Q: What does r²SCAN+rVV10 give for the reaction O-W(NtBu)2(NMe2)* + H2O → O-W(NtBu)(NHtBu)(NMe2)(OH)* (addition across a double bond; following O-H* + W(NtBu)2(NMe2)2 → O-W(NtBu)2(NMe2)* + HNMe2; the grafted W is bonded to one O of the surface) on α-cristobalite SiO2(101) with 4.9 single silanols per nm² (1.63 nm² cell)?
A: The W-O distance at the transition state (a bond that the reaction forms) is 2.29 Å, the H-O distance at the transition state (a bond that the reaction forms) is 1.67 Å, the H-N distance at the transition state (a bond that the reaction forms) is 1.25 Å, the O-H distance at the transition state (a bond that the reaction breaks, shorter of two) is 1.00 Å, the O-H distance at the transition state (a bond that the reaction breaks, longer of two) is 1.25 Å and the lower bound on the transition state's imaginary frequency is 732 cm-1.